Calculations on a surface Co atom (bonded to 9 Co, and to O of the adsorbate; 0.1 Å above the adsorbate-free surface's top heavy atom; one of 4 alike) beside the adsorbed product of the step O2 → O* + O* (O2 dissociates at its O-O bond) on bare Co(0001) surface (adsorption density 1.19 nm⁻²) with RPBE ΔSCF on r²SCAN+rVV10 geometries (remark: the product may have lower forms; about the mean of a spin-split line) yield a ΔE_B(Co 2p3/2) relative to the substrate line of 0.04 eV.